Computed values

At the SCAN level, Pb2NbZrO6 in P4/mmm shows a density of states at the Fermi level of 0.430 states/eV per atom.
According to r2SCAN+rVV10, WTiSSe$_3$ in P3m1 has a density of states within about 0.2 eV of the Fermi level of 0.144 states/eV per atom.
As measured, unstrained Sb2WO6 (tungstibite, P21212) has a density of 6.9 g/cm³ (single crystal). At the DFT (PBEsol) level, Sb$_2$WO$_6$ in Aea2 ((010)-plane biaxial strain: +4.5%) shows a lattice constant a of 5.553 Å, a lattice constant b of 15.99 Å, a lattice constant c of 5.664 Å, a density of 6.912 g/cm³, a mean distance to the nearest neighbour of 1.921 Å and a shortest distance from Sb to its first shell of neighbours of 2.030 Å.
Experiment gives YAlO3 (perovskite, Pnma) a formation enthalpy of -1813.4 kJ/mol, or -3.7589 eV/atom (298 K). According to r2SCAN meta-GGA, YAlO$_3$ in R$\bar{3}$c (remark: doubtful: it includes the strain energy of another functional's geometry) has a formation energy of -3.68 eV per atom.
According to DFT (PBEsol), Ti$_4$MgZnS$_8$ in F$\bar{4}$3m (constrained to the Sc$_4$MgZnS$_8$ lattice) has a mean distance to the nearest neighbour of 2.462 Å and a mean distance from the Ti site to its 6 nearest neighbours of 2.527 Å.
At the DFT (PBE) level, Cs$_2$Zn$_3$N$_2$Se in P6/mmm (constrained to the Cs$_2$Zn$_3$N$_2$S lattice) shows a mean distance to the nearest neighbour of 2.487 Å and a mean distance from the Se site to its 6 nearest neighbours of 3.638 Å.
According to DFT (PBEsol), NaLiNb$_2$S$_6$ in R3 has a volume of 20.1 Å³ per atom.
According to DFT (PBE), HfTiO$_4$ in P2/c ((001)-plane biaxial strain: +0.8%) has a calculated smallest direct gap of 3.148 eV.